Within LDA, tetragonal SRO (I4/mcm, No. 140) is found to have a density of states N(E) averaged over approximately EF ± 0.2 eV of 0.695 states/eV per atom, a spin polarization near EF of -10.58 % and a maximum spin magnetic moment on a single atom of 0.869 Bohr magnetons. In experiments on SrRuO3 (perovskite, Pnma), the ordered moment is 1.4 μB (for Ru, neutron diffraction). Within r2SCAN, WCrO6 (P4/mmm, No. 123) (ε_biax = -1% in the (001) plane) is found to have a magnetic moment of 0.0 μB/atom.